Computed values

HSE06-D3//r2SCAN+rVV10 predicts that HNMe2 adsorbed on Si(111), with one H on each top Si atom (adsorbed as the whole molecule, 0.87 per square nanometre) (remark: not checked against measurements) has an energy of adsorption, negative when adsorption is favorable of -0.31 eV.

r2SCAN on HSE06 geometries gives a Cu-for-Zr substitution (CuZr) in m-zirconium(IV) oxide (charge +1, spin 1, about C1 symmetry, nucleus: O with 1 Cu at 1.80 Å and 2 Zr at 2.10 to 2.23 Å, 2.6 Å from the atom with the most spin) (remark: a lower, rearranged state exists; in a test radical the isotropic part was over 25% off the all-electron value) an isotropic ¹⁷O hyperfine constant A_iso of -3.58 MHz and an electron–nuclear dipolar coupling constant T for ¹⁷O (A∥ = A_iso + 2T) of -4.75 MHz.

r2SCAN+rVV10 gives the etch step (*O)2Si(OH)2 + H2O(g) + NH3(g) → (*O)Si(OH)3 + *OH + NH3(g) (H2O breaking the Si-O back bond, with NH3 as the proton's relay) on low-quartz SiO2 (0001) surface covered with geminal silanols at 9.7 OH groups per nm² (supercell cross-section 1.44 nm²) (remark: this method missed its lab check on barriers; a better way to the gas may need less) an overall activation barrier including desorption (largest uphill energy difference from any state to a later one) of 1.64 eV.

r2SCAN+rVV10 gives an F atom (bonded to Si of the surface) of reacted XeF2 (split into Xe (with no bond to the surface), F (on Si) and F (on Ge)) on Si0.5Ge0.5(100)-(2×1), with one H on each dimer atom (coverage 0.82 per nm²) (remark: one random arrangement of the alloy; other products may be lower) a F–Si(surf) bond length of 1.61 Å and a perpendicular height above the outermost heavy atom of the adsorbate-free substrate of 1.2 Å.

r2SCAN-D4//ωB97X-D3(BJ) gives the gas-phase dissociative electron attachment e⁻ + Mo(NtBu)2H → Mo(NtBu)H⁻ + NtBu (remark: not checked against measurements; a ground state's spin is unsure) a thermodynamic energy threshold E_thr at 0 K of 4.17 eV.

rev-vdW-DF2//r2SCAN+rVV10 gives the reaction AlH3(NMe3) → AlH2(NMe3)* + H* (AlH3(NMe3) = trihydrido(trimethylamine)aluminium) on bare Ru(0001) (1.01 nm² cell) (remark: not checked against measurements) a ΔE, separated reactants → adsorbed products of -4.09 eV.

ωB97M-V//PBE0-D3(BJ) gives the gas-phase reaction Sc(dmae)3 → Sc(dmae)2 + dmae (dmae: 2-dimethylaminoethoxo) (remark: not checked against measurements; the functionals disagree widely) a bond dissociation enthalpy at 298 K of 538.6 kJ/mol, a ΔG (298 K, 1 bar) of 469 kJ/mol, a ΔG (500 K, 1 bar) of 422 kJ/mol and a ΔG (700 K, 1 bar) of 375 kJ/mol.

PBE0-D3(BJ)//ωB97X-D3(BJ) gives electron-impact ion-pair formation from gas-phase SiOCl2 giving SiCl2⁺ and O⁻ (remark: not checked against measurements) a thermodynamic energy threshold E_thr at 0 K of 13.42 eV.

RPBE ΔSCF on r2SCAN+rVV10 geometries predicts that a surface Ir atom (bonded to 9 Ir, and to C of the adsorbate; 1.1 Å below the adsorbate-free surface's top heavy atom) beside reacted CF2 (split into CF (on Ir and O) and F (on Ir)) on Ir(111), with a quarter layer of O in fcc hollows (2×2) (coverage 0.98 per nm²) (remark: its lab check passed, but had no case like this; other products may be lower) has an Ir 4f7/2 core-level binding energy (CLBE, Fermi-level reference, aligned to one measured peak) of 60.76 eV and an Ir 4f7/2 core-level shift with respect to the substrate line of -0.04 eV.

rev-vdW-DF2 gives Rh(CH2CHCH2)(CO)(ads) → Rh(CH2CHCH2)(ads) + CO(ads) on Rh(111) (remark: an earlier saddle may be higher) a rhodium-oxygen distance in the activated complex (bond being broken) of 3.15 Å, an imaginary frequency of the transition state (magnitude, rigid slab) of 45 cm⁻¹, a net charge on the adsorbate at the saddle point (Bader partitioning) of -0.06 e and a ΔE_ZPE‡ for the forward reaction of -0.02 eV.

rev-vdW-DF2//r2SCAN+rVV10 gives H2 adsorbed on a full inhibitor layer of chlorotrimethylsilane (bound by SiMe3Cl + H* → SiC3H9* + HCl; 2.7 per nm²) on amorphous Al2O3 with 7.2 OH/nm² (simulation cell cross-section 1.11 nm²) (remark: r2SCAN+rVV10 missed its lab check on layers' densities and losses; one patch of a glass that a learned potential made; the slab has a lower form) an adsorption energy for molecular (undissociated) adsorption, negative if favorable of -0.09 eV.

binary-encounter-Bethe (BEB) theory on Hartree-Fock orbitals with an ωB97M-V threshold predicts that gaseous AlMe(NMe2) (name: (dimethylamido)(methyl)aluminium) (remark: not checked against measurements) has an electron-impact TICS at 8 eV of 0.244 Å², an electron-impact TICS at 10 eV of 0.807 Å², an electron-impact TICS at 12 eV of 1.52 Å², an electron-impact TICS at 15 eV of 2.87 Å², an electron-impact TICS at 20 eV of 6.01 Å² and an electron-impact TICS at 30 eV of 10.3 Å².

r2SCAN+rVV10 predicts that ZrCp(NMe2)3 adsorbed on fluorinated wurtzite ZnO(10-10), with 11.9 F per nm² (adsorbed as the whole molecule, 0.50 per square nanometre) (remark: the surface is metastable, as it has a lower form; a bond of the surface opens) has a slab deformation energy of 1.99 eV, an adsorbate distortion energy of 1.68 eV, an interaction energy of the deformed adsorbate and surface of -6.41 eV and a nonlocal correlation contribution to the adsorption energy (dispersion) of -0.83 eV.

B2GP-PLYP-D3(BJ)//ωB97X-D3(BJ) gives gaseous Sc(OH)3 (name: trihydroxoscandium) (remark: not checked against measurements) a vertical ionisation energy (VIE) of 10.65 eV, an IE_ad of 10.19 eV, an adiabatic electron affinity (EA_a) of 0.20 eV and a vertical detachment energy of the anion of 0.54 eV.

PBEsol predicts that substitutional Cl on Ru sites at the RuAl(110)/TiN(111) interface (Ti-terminated TiN) (interfacial solute density of one atom per 1.64 nm², 13:21 surface cells in coincidence at 11.3°, TiN side strained by 1.7% and -1.2%) (remark: not checked against measurements; an idealized interface, with no sites tried inside the TiN) has a segregation energy at the most stable site, relative to a substitutional site in bulk RuAl (negative = favorable segregation) of -1.47 eV.

B2GP-PLYP-D3(BJ)//ωB97X-D3(BJ) predicts that the gas-phase dissociative ionization e⁻ + InMe2(NC4H8) → InMe2 + NC4H8⁺ (rearranged) + 2 e⁻ (ligand: pyrrolidino) (remark: not checked against measurements) has a thermodynamic energy threshold E_thr at 0 K of 7.88 eV.

optB88-vdW//rev-vdW-DF2 predicts that the SiFCH3* → SiCH3* + F* step on the Si-terminated PtSi(011) slab (axes b < a < c) (remark: the same calculation in rev-vdW-DF2 missed its lab check) has an activation energy from the adsorbed reactant of 0.46 eV.

r²SCAN gives an O atom (bonded to 2 In, 1 Ga and 1 Zn; 3.63 Å from the defect) at an O vacancy holding two H (charge +2; as one H on metal and a hydroxyl; the missing O was bonded to 2 In, 1 Ga and 1 Zn; nearest metals In at 2.1 Å, Zn at 2.2 Å, In at 2.2 Å, Ga at 2.4 Å and Ga at 3.7 Å) in amorphous phase of In-Ga-Zn-O with 10:1:1 cation stoichiometry (remark: not checked against measurements; a learned potential made the glass; without the cell's charged background, about 0.2 eV higher per unit of positive charge; with the core hole its sign may differ) an initial-state O 1s core-level binding energy shift relative to the O average in the defect-free film of 0.21 eV and an initial-state O 1s core-level binding energy shift relative to the same atom in the defect-free structure of 0.09 eV.

r2SCAN + Landauer transport gives an hcp Ru(0001) electrode, then 7 atomic planes of rock-salt TaN in (111) orientation terminated by Ta, then another hcp Ru(0001) electrode (stacking sequence from the bottom, 4:3:4 surface-cell match, coherency strain at most 0.3%, relative azimuthal rotation of close-packed rows between neighbours 30° then 30°) (remark: this method missed its lab check on sharp joins of pure metals; an idealized interface) a resistance–area product (RA) of 1.17 fΩ m², a mean electron reflection probability of 66.0 % and an areal Landauer conductance of 0.5660 ×10¹⁵ S/m².

r2SCAN-D4/SMD//B3LYP-D4 gives the aqueous cleavage of the Sb-O bond of Sb(OH)2-OSb(OH)2 (a cluster model of the native oxide of a III-V compound of Sb) by HCl (with 3 extra water molecules treated explicitly, 1 mol L⁻¹ preassembled etchant, via an associative pathway) (remark: this method missed its lab check; no saddle was found, so a constrained structure stands in for it) a ΔG(separated reactants → Sb-O cleavage TS3) at 25 °C of -0.9 kJ/mol.

r2SCAN+rVV10 predicts that a single Mo adatom on the Cu(100) surface whose outermost layer is one-quarter Ni (remark: functionals disagree on its spin; the added element's arrangement is assumed) has a d(ad–Ni), shortest, most stable site of 2.37 Å, a perpendicular height over the clean surface's highest atom, in the most favorable site of 1.74 Å, a Bader charge at the lowest-energy site of 0.40 e and an abs(ms) of the adatom from Hirshfeld partitioning, lowest-energy adsorption site of 3.54 μB.

r2SCAN-D4//PBE0-D3(BJ) gives the gas-phase reaction SnI4 → SnI3 + I a bond dissociation enthalpy at 298 K of 205.4 kJ/mol.

transition-state theory on HSE06-D3(BJ)//r2SCAN+rVV10 (no better than guessing on published processes) predicts that the initial uptake of PH3 with no inhibitor on bare Si0.5Ge0.5(100), with buckled dimers (p(2×2)) versus amorphous SiO2 with 4.1 OH per nm² (P_prec = 10 Pa) (remark: r2SCAN+rVV10 missed its lab check on sticking probabilities; first steps on ideal surfaces, not a film's selectivity; one patch of a glass that a learned potential made; the limits are for a further step that takes 1 s or no time; the slab has a lower form; this approach missed its lab check on selectivity; uptake on bare SiGe may be too low) has a lower limit of [log10 R_uptake(bare SiGe) − log10 R_uptake(SiO2)] at 400 °C of 13.5, a lower limit of [log10 R_uptake(bare SiGe) − log10 R_uptake(SiO2)] at 500 °C of 10.1, a lower limit of [log10 R_uptake(bare SiGe) − log10 R_uptake(SiO2)] at 600 °C of 7.5, an upper limit of log10(uptake rate on bare SiGe / uptake rate on SiO2) at 400 °C of 21.0, an upper limit of log10(uptake rate on bare SiGe / uptake rate on SiO2) at 500 °C of 19.8 and an upper limit of log10(uptake rate on bare SiGe / uptake rate on SiO2) at 600 °C of 17.9.

r²SCAN gives interstitial H in amorphous In-Ga-Zn oxide (In:Ga:Zn = 1:3:2) (charge 0, with H bonded to Zn at 1.77 Å, and 2.46 Å from the nearest O) (remark: a learned potential made the glass) a Bader charge of H of -0.08 e.

r2SCAN with half a core hole predicts that an O atom (neighbours Ga at 1.87 Å (which has 4 O), Zn at 1.90 Å (4 O), Zn at 1.91 Å (4 O)) in a-InGaZnO4 (low density, 5.24 g/cc) (non-defective cell, melt-quench realization 4, spectrum broadened by 1 eV, photon energies calibrated using the experimental ZnO peak) (remark: not checked against measurements; a learned potential made the glass) has an absolute height of the 1st of 4 peaks in the oxygen K-edge absorption spectrum of 1.16 Mb, a X-ray absorption cross-section σ at the 2nd of 4 O K-edge peaks of 0.94 Mb, a peak absorption cross section σ_peak at the oxygen K edge (3rd peak out of 4) of 0.62 Mb and a maximum cross-section of the 4th of 4 peaks in the O K-edge absorption spectrum of 0.44 Mb.

r2SCAN+rVV10 predicts that an antiparallel bilayer of HfSe2 with its upper layer shifted 1/6 of the cell's long diagonal from AbC CbA stacking (at -2% biaxial strain, sites lettered from the bottom, anions in capitals, AbC AcB is at 1/3) (remark: not checked against measurements) has a total energy relative to the AbC AcB stacking of 40.44 meV per unit cell, an interlayer spacing d (between the facing atomic planes) of 3.490 Å and a change in electrostatic potential from the bottom vacuum to the top vacuum of 15.2 mV.

harmonic transition-state theory on rev-vdW-DF2 predicts that CH3CH(CH)OH* dissociation to CH3CH(C)OH* + H* at the (0001) surface of cobalt (remark: this method missed its lab check on barriers) has a log10 of the rate constant of the forward reaction in s⁻¹ at 200 °C of 11.9, a log10 of the rate constant of the forward reaction in s⁻¹ at 300 °C of 12.2, a log10 of the rate constant of the forward reaction in s⁻¹ at 400 °C of 12.4 and a log10 of the site-normalized backward rate constant in s⁻¹ at unit coverages, 300 °C of 7.8.

DD-PBE0 + transition-state theory with r2SCAN prefactors gives V_O in a-In-Ga-Zn-O (In:Ga:Zn = 4:1:1) (model 6 (174 atoms/cell)) (remark: a learned potential made the glass; not checked against measurements) a trap-limited defect diffusivity at 200 °C as log10(D in cm²/s), EF at the CBM, trapping in charge state 0 of -11.7, a trap-limited defect diffusivity at 300 °C as log10(D in cm²/s), EF at the CBM, trapping in charge state 0 of -9.9 and a trap-limited defect diffusivity at 400 °C as log10(D in cm²/s), EF at the CBM, trapping in charge state 0 of -8.7.

r²SCAN predicts that a single H trapped at an O vacancy in amorphous In–Zn–O with an In:Zn cation ratio of 1:2 (charge q = -1, H threefold coordinated to Zn at 1.60, 1.73 and 2.19 Å, with its closest O 2.42 Å away) (remark: a learned potential made the glass; this method's wavenumbers just missed their lab check) has a top harmonic frequency among the H vibrations of 1695 cm⁻¹ and a Bader charge of H of -0.44 e.

r²SCAN gives lithium on an osmium site at an I2-type (0001) stacking fault in osmium [P63/mmc, #194] a Bader charge of Li at the site nearest the fault plane of 0.84 e, a nearest-neighbor distance of Li on the site nearest the fault plane of 2.732 Å, a QTAIM charge of Li at a site remote from the fault of 0.84 e, a shortest bond length of Li in the bulk-like region away from the fault of 2.688 Å and a ΔV_rel at a site remote from the fault plane of -1.6 Å³.

rev-vdW-DF2 predicts that CH3NCH2* → CH3NCH* + H* on Al/Sc-terminated Al3Sc(111) (remark: not checked against measurements) has a reaction energy at infinite separation of the adsorbed species of 0.09 eV.

rev-vdW-DF2 gives Co(cyclo[CCHCHCHCH])(CO)2 adsorbed on Al/Co-terminated CoAl(110) a net Bader charge of the adsorbate of -1.45 e, a work function change upon adsorption at one adsorbate per 1.6 nm² of -0.15 eV and a highest harmonic vibrational frequency of the adsorbate of 3147 cm⁻¹.